Within GGA-PBEsol, Ga substituting for B in hexagonal ReB2 (P63/mmc) (1 in 16) is found to have a substitution energy of 3.45 eV.
Pb substituting for Au in AuBr (P42/ncm) (under -1.6% of biaxial strain in the (001) plane, 1 in 16) was studied in DFT-LDA (remark: doubtful: it includes the strain energy of another functional's geometry), where its substitution energy equals -0.22 eV.
Within GGA-PBEsol, a Si-on-Ge substitution (10-fold site) in MgAu2TiGe2 (R3m) (site fraction 1/8) is found to have a substitution energy of 0.01 eV.
Within PET-OMAD-S (machine-learned potential), a vanadium-on-Ti substitution in Sr2PbTiO6 (P4mm) (site fraction 1/4) is found to have a substitution energy of 1.74 eV.
Within PET-OMat-S (machine-learned potential), a Ga-on-Zn substitution in Mg3Zn2O5 (Immm) (site fraction 1/10) is found to have a substitution energy of 0.63 eV.
Within PBE+D3, an Al-on-Zn substitution in a sheet of ZnGa2S4 (site fraction 1/4) (remark: doubtful: it includes the strain energy of another functional's geometry) is found to have a substitution energy of -0.65 eV.
Within GGA-PBE, a Cd-on-Ga substitution in Y2ScGaN4 (R3m) (site fraction 1/4) (remark: doubtful: it includes the strain energy of another functional's geometry) is found to have a substitution energy of 2.00 eV.
Within GGA-PBEsol, a Pb-on-In substitution in a sheet of InGaSe2 (site fraction 1/8) is found to have a substitution energy of 1.28 eV.
N substituting for C (next to 3 Si and 1 Sn) in Sn2Si3C4Ge (P3m1) (1 in 16) was studied in r2SCAN meta-GGA, where its substitution energy equals 0.37 eV.
A Sb-on-Pb substitution in a sheet of PbSn3O4 (site fraction 1/4) was studied in revPBE+D3 (remark: doubtful: it includes the strain energy of another functional's geometry), where its substitution energy equals 2.05 eV.
A P-on-Te substitution (site 3 of 8) in ZrMo3Te8 (Pm) (site fraction 1/16) was studied in r²SCAN+D3(BJ), where its substitution energy equals 0.52 eV.
An As-on-Ge substitution (site 1 of 5) in Ge5Si9 (R3m) (site fraction 1/15) was studied in GGA-PBEsol, where its substitution energy equals 0.57 eV.